formula & symmetry & case & functional & result \\
\hline
MoRh6Sn & P4/mmm & biaxially strained by -1% in the (001) plane & SevenNet-0 (machine-learned potential) & strain-induced change in total energy 2.141 meV per atom; half-trace of the in-plane stress tensor (compression negative) -2.338 GPa \\
TiTa2Nb6 & P-31m & - & r2SCAN & density of electronic states g(E) within roughly 0.2 eV on either side of the Fermi level 1.350 states/eV per atom \\
Ta5VPt2 & P-4m2 & spins ferromagnetic & HSE06 & density of electronic states g(E) within roughly 0.4 eV on either side of the Fermi level 0.508 states/eV per atom; DOS spin polarization near EF 10.14 %; maximum spin magnetic moment on a single atom 1.566 Bohr magnetons \\
B20 cobalt monogermanide & P2_13 & biaxially strained by -3.6% in the (001) plane & r2SCAN & strain-induced change in total energy 31.10 meV per atom; half-trace of the in-plane stress tensor (compression negative) -12.01 GPa \\